compound; symmetry; system; theory; remark; ω_max(Γ) [cm-1]
rock-salt strontium telluride; Fm-3m; -; GGA-PBEsol; without LO-TO splitting; 120
hexagonal barium chloride; -; ε_[11-20] = -1.5%, uniaxial; PBE+D3; without LO-TO splitting; 219
InGaTe2; I4/mcm; -; PET-OMAD-S (machine-learned potential); without LO-TO splitting; 212
CaF2-type cobalt disilicide; -; under 3 GPa; GFN1-xTB (tight binding); without LO-TO splitting; 352
hexagonal WTiS2Te2; P-6m2; -; rVV10; without LO-TO splitting; 386
lutetium tritelluride; -; 2D slab; r²SCAN; without LO-TO splitting; 201
hexagonal YNbN2S; P-6m2; -; GGA-PBEsol; without LO-TO splitting; 803
monoclinic AlB5N3P3; C2; -; PET-OMat-S+D3(BJ) (machine-learned potential); without LO-TO splitting; 1273